First-principles data

| Formula | System | Theory | Remark | IE_v [eV] | Adiabatic ionization energy [eV] | Adiabatic electron affinity Eea [eV] | VDE (anion) [eV] |
|---|---|---|---|---|---|---|---|
| gaseous InMe2(CH2SiMe3) | name: dimethyl(trimethylsilylmethyl)indium | PBE0-D3(BJ)//ωB97X-D3(BJ) | not checked against measurements | 8.29 | 7.52 | 0.43 | 1.12 |